Q: What does r2SCAN+rVV10//rev-vdW-DF2 give for COOH adsorbed on CO-precovered Rh(211) with 5.6 CO per nm² (A = 1.07 nm²) (remark: the same calculation in rev-vdW-DF2 missed its lab check on clean surfaces; the slab's lower magnetic state isn't used)?
A: The E_f [H2O(g)/CH4(g)/H2(g) reference] is 1.17 eV and the coverage-induced change in adsorption energy from the clean surface (positive if weaker) is 0.12 eV.

Task: estimate the HSE06 ΔSCF result for a Ge atom (bonded to 3 Si at 2.42 to 2.49 Å; 2.0 Å from the defect's centre; 0.8 Å into the Si0.5Ge0.5 from the interface) at a Si vacancy (charge -1; spin moment 1 μB; 2.1 Å into the Si0.5Ge0.5 from the interface) in a stack of fully strained Si0.5Ge0.5 epilayer on (001)-oriented silicon (remark: atoms' shifts narrowly missed their lab check; one small model of the interface; the mean of any spin-split line).
Answer: Ge 2p binding energy shift referenced to the average in the interior of defect-free Si0.5Ge0.5 -0.89 eV